Within strained cells' levels (r2SCAN, without spin-orbit coupling), Au3TaTe4 (P-43m) (temperature: 600, bands: hse06, carriers: holes, doping: 19) is found to have a DP constant for holes of 1.5 eV. Within r2SCAN+rVV10, 2H-molybdenum(IV) sulfide (temperature: 300) is found to have a lattice thermal conductivity along the most conductive direction at 300 K (BTE, r2SCAN) of 100.29 W/(m·K), a r2SCAN-BTE orientationally averaged lattice thermal conductivity at 300 K in the isotopically pure limit of 81.77 W/(m·K), a r2SCAN BTE 4ph share of heat-carrying phonon scattering at T = 300 K of 1.7 %, a Λ50 at 300 K (phonon BTE, r2SCAN) of 158.0 nm, an a-axis lattice thermal conductivity at 300 K (r2SCAN, phonon BTE) of 100.29 W/(m·K) and a κ_lat,b (300 K, BTE, r2SCAN) of 100.29 W/(m·K). Experiment gives MoS2 (P63/mmc) a thermal conductivity of 52 W/(m K) (in the basal plane, 298 K, few-layer, laser-power-dependent Raman). orthorhombic calcium silicon nitride (001) was studied in r2SCAN, where its IP equals 4.43 eV. L12 triiron aluminide was studied in r2SCAN, where its mass per unit volume equals 6.70 g/cm³, its energy above the lowest-energy combination of other phases equals 12 meV per atom and its atomization energy per atom equals 4.58 eV/atom. Experiment gives Fe3Al (Fm-3m) a density of 6.7 g/cm³. InAlO3 (C2/m) was studied in r2SCAN, where its lattice thermal conductivity along the most conductive direction at 300 K (BTE, r2SCAN) equals 33.30 W/(m·K). Within the bands' velocities (r2SCAN, with PBEsol's spin-orbit correction), CaPt2B (P6222) (spin-orbit: if heavy) is found to have a r2SCAN plasma frequency of 3.17 eV. Within PBEsol, cubic La4AlS3 (Pm-3m) is found to have an enthalpy of formation of -1.68 eV/atom. Within r2SCAN0, orthorhombic K2HfO3 (Cmc21) is found to have an enthalpy of formation of -2.64 eV/atom. monoclinic Al2Sn3F12 (C2/m) was studied in r2SCAN, where its mass per unit volume equals 4.34 g/cm³ and its atomization energy per atom equals 4.66 eV/atom. Within r2SCAN+U, UWO6 (R-3) (remark: without LO-TO splitting) is found to have a highest optical phonon frequency at Γ of 956 cm⁻¹. Within r2SCAN+D4, triclinic GeSe2S8O18F6 (P-1) is found to have a net spin moment of 0.00 Bohr magnetons per atom. BaPr3Cu4 (Pmmm) was studied in r2SCAN+rVV10, where its volume equals 26.5 Å^3/atom. Within r2SCAN+U, TlCuO (I-4m2) is found to have an enthalpy of formation of -0.64 eV/atom. monoclinic KBaTiNbO6 (Pm) was studied in r2SCAN, where its static k value equals 56.7. hexagonal boron(III) fluoride (P63/m) was studied in HSE06+D3, where its net spin moment equals 0.00 Bohr magnetons per atom. w-boron nitride (P63mc) was studied in r2SCAN, where its optical dielectric constant equals 4.46, its frequency of the lowest Γ-point optical mode equals 487 cm⁻¹, its maximum phonon frequency ω_max at Γ (with NAC) equals 1300 cm⁻¹ and its average frequency ω_avg of the polar lattice vibrations equals 1044 cm⁻¹. As measured, BN (zincblende, F-43m) has an electronic permittivity of 4.46 (300 K).